Task: estimate the DFT-r2SCAN result for AmOCl(101) in P4/nmm, tetragonal (d$_{slab}$ = 10.2 Å) (remark: doubtful).
Answer: work function Φ 4.34 eV

Task: estimate the HISS result for intermetallic FeCo$_2$(001) in C2/m, monoclinic (d$_{slab}$ = 7.9 Å).
Answer: work function Φ 3.58 eV

Q: What does DFT-r2SCAN give for intermetallic Ta$_5$W$_4$Al(101) in P4/mmm, tetragonal (d$_{slab}$ = 9.6 Å)?
A: The work function Φ is 3.95 eV.

Q: What does DFT-PBEsol give for a (11-20) film of InAu2SbBi2 (about 9 Å thick (on the ordered crystal's own axes), with Al for the outermost In)?
A: The work function Φ is 4.18 eV.

Q: What does DFT (LDA) give for I substituting for S (site 1 of 5) in a sheet of TiMo2S5Se (1 in 15) (remark: doubtful)?
A: The work function Φ is 5.68 eV.

Q: What does DFT-PBEsol give for intermetallic NiCu$_3$(11$\bar{2}$0) in R$\bar{3}$m, rhombohedral (d$_{slab}$ = 6.2 Å)?
A: The work function Φ is 4.57 eV.

Task: estimate the r2SCAN+SOC result for the (101) surface of PtPd2Al in I4/mcm (6.7 Å film).
Answer: work function Φ 4.97 eV

Q: What does DFT-r2SCAN give for intermetallic BaLa$_2$Co(11$\bar{2}$0) in R$\bar{3}$m, rhombohedral (d$_{slab}$ = 4.0 Å)?
A: The work function Φ is 2.21 eV.

Q: What does DFT-r2SCAN give for the (100) surface of CaMgCu in Pbcm (11.4 Å film)?
A: The work function Φ is 2.79 eV.

Q: What does DFT-HSE06 give for the (10-10) surface of TiAl2 in P63/mmc (4.4 Å film)?
A: The work function Φ is 4.10 eV.

Q: What does DFT-r2SCAN give for the (010) surface of Sr2Ga2Ge in C2/m (4.2 Å film)?
A: The work function Φ is 2.79 eV.

Q: What does DFT-PBEsol give for the (110) surface of Mg2NiCu in Fm-3m (6.5 Å film)?
A: The work function Φ is 4.09 eV.

Q: What does r2SCAN+SOC give for intermetallic W$_4$Mo$_5$(110) in I4/mmm, tetragonal (d$_{slab}$ = 20.0 Å)?
A: The work function Φ is 4.66 eV.

Q: What does r2SCAN+SOC give for the (110) surface of SrMg4 in I4/m (10.2 Å film)?
A: The work function Φ is 3.75 eV.

Task: estimate the r2SCAN+SOC result for intermetallic LaPd$_4$Sn$_2$(001) in P4$_2$/mnm, tetragonal (d$_{slab}$ = 10.6 Å).
Answer: work function Φ 4.06 eV

Q: What does DFT-HSE06 give for a (101) thin film of intermetallic Sc$_2$ZrGa$_2$ (≈12-Å-thick layer with the outermost Ga substituted by Sn, indices in the ordered crystal's lattice basis)?
A: The work function Φ is 3.47 eV.

Q: What does DFT-PBEsol give for intermetallic Nb$_3$W$_3$Mo$_2$(010) in Immm, orthorhombic (d$_{slab}$ = 9.0 Å)?
A: The work function Φ is 4.63 eV.

Q: What does r2SCAN+SOC give for ordered Hf$_{0.5}$Zr$_{2.5}$Ru$_2$(110) in P4/mmm, tetragonal (d$_{slab}$ = 6.9 Å)?
A: The work function Φ is 4.19 eV.

Q: What does DFT-HSE06 give for the (010) surface of Nb5TiC6 in C2/m (9.4 Å film)?
A: The work function Φ is 3.81 eV.

Task: estimate the DFT-r2SCAN result for intermetallic Y$_3$AuZn$_2$(10$\bar{1}$0) in P$\bar{3}$m1, trigonal (d$_{slab}$ = 13.0 Å).
Answer: work function Φ 3.44 eV

Task: estimate the DFT-PBEsol result for a (001) thin film of intermetallic Au$_3$Ag$_4$ (ca. 12 Å thick, outermost silver exchanged for mercury).
Answer: work function Φ 4.54 eV

Q: What does DFT (LDA) give for a (100) thin film of intermetallic Ta$_5$Ga$_3$ (approximately 10 Å thick)?
A: The work function Φ is 4.41 eV.

Task: estimate the HSE12s result for intermetallic Ca$_3$MgIn(001) in Cmcm, orthorhombic (d$_{slab}$ = 10.9 Å).
Answer: work function Φ 3.07 eV

Q: What does DFT-r2SCAN give for a (100) thin film of intermetallic Ba$_3$Al$_2$Sn$_2$ (ca. 11 Å thick, outermost aluminum exchanged for gallium)?
A: The work function Φ is 3.12 eV.

Q: What does PBEsol+SOC give for a (100) thin film of intermetallic Pt$_4$In (thickness ≈ 9 Å, indexed as {310} in the underlying cubic cell, Ni substituted for the outermost Pt)?
A: The work function Φ is 4.78 eV.

Q: What does DFT-r2SCAN give for intermetallic HfCrFeAl(110) in F$\bar{4}$3m, cubic (d$_{slab}$ = 4.3 Å) (remark: doubtful)?
A: The work function Φ is 4.01 eV.

Task: estimate the DFT-HSE06 result for intermetallic Fe$_2$Ir(001) in Cmcm, orthorhombic (d$_{slab}$ = 10.1 Å) (remark: not the ground state; doubtful).
Answer: work function Φ 4.72 eV

Q: What does BEEF-vdW give for intermetallic Rh$_4$Pt$_5$Zn(101) in P4/mmm, tetragonal (d$_{slab}$ = 10.8 Å)?
A: The work function Φ is 5.07 eV.

Q: What does DFT-r2SCAN give for the (11-20) surface of Ba2AuCu in R3m (4.5 Å film)?
A: The work function Φ is 2.66 eV.

Task: estimate the DFT-r2SCAN result for the (010) facet of indium telluride (In$_2$Te) in C2/m, monoclinic (d$_{slab}$ = 10.9 Å).
Answer: work function Φ 4.22 eV

Q: What does r2SCAN+D3(BJ) give for a two-dimensional crystal of niobium sulfide (Nb$_3$S$_4$) in P$\bar{3}$m1, trigonal (thickness 1 layer)?
A: The work function Φ is 5.83 eV.

Q: What does OFR2 give for the (010) facet of magnesium copper nickel germanide (Mg$_2$CuNiGe$_2$) in Ibam, orthorhombic (d$_{slab}$ = 12.3 Å)?
A: The work function Φ is 3.69 eV.